First-principles data

Task: estimate the r2SCAN+rVV10 result for a free-standing (-111) film of 3 cation layers cut from monoclinic (P21/c) Hf0.5Zr0.5O2 (Hf and Zr in alternate planes, bare) (remark: not checked against measurements).
Answer: CN_eff (cation layer 1 from the surface, two-face average) 5.8 and CN_eff (cation layer 2 from the surface, two-face average) 6.8

Task: estimate the r2SCAN+rVV10 result for a vacuum-separated HfO2 (100) slab containing 8 cation planes and constructed from the tetragonal structure (space group P42/nmc) (indexed on a 3.6 × 3.6 × 5.2 Å cell, with 1 × (O replaced by 2 Cl) on each face per 37 Å² cell) (remark: not checked against measurements; it may have no barrier to the lower form; only metastable).
Answer: CN_eff (cation layer 1 from the surface, two-face average) 5.8, CN_eff (cation layer 2 from the surface, two-face average) 6.55, CN_eff (cation layer 3 from the surface, two-face average) 6.9 and CN_eff (cation layer 4 from the surface, two-face average) 6.8